First-principles data

Calculations on Ni9IrZn2 (P4/mmm) with r²SCAN yield an unscreened plasma energy of the conduction electrons of 4.65 eV, a smallest principal value of unscreened ħω_p of 4.04 eV, a negative of the ratio of the real to the imaginary part of the permittivity at 633 nm of 0.58, a solar absorptance α_s (opaque) of 29 %, a daylight transmission at 10 nm thickness of 20 % and a width of the hyperbolic frequency range of 0.00 eV.
With r²SCAN, we obtain for LaAgAsO (P4/nmm) an unscreened plasma energy of the conduction electrons of 2.75 eV, a smallest principal value of unscreened ħω_p of 1.68 eV, a position of the lowest plasmon resonance of 1.60 eV, a spectral width of the transmission window above the plasmon of 0.91 eV, a solar absorptance α_s (opaque) of 60 % and a daylight transmission at 10 nm thickness of 81 %.
With r²SCAN, we obtain for Zr4MoNi (F-43m) an unscreened plasma energy of the conduction electrons of 1.51 eV, a position of the lowest plasmon resonance of 17.98 eV, a negative of the ratio of the real to the imaginary part of the permittivity at 633 nm of 0.09, a solar absorptance α_s (opaque) of 39 %, a daylight transmission at 10 nm thickness of 19 % and a ⟨ε_2^inter⟩ (800–2500 nm) of 51.
Calculations on TmNiSi2 (Cmcm) with r²SCAN yield an unscreened plasma energy of the conduction electrons of 4.90 eV, a smallest principal value of unscreened ħω_p of 3.96 eV, a position of the lowest plasmon resonance of 17.53 eV, a solar absorptance α_s (opaque) of 46 %, a daylight transmission at 10 nm thickness of 26 % and a width of the hyperbolic frequency range of 0.00 eV.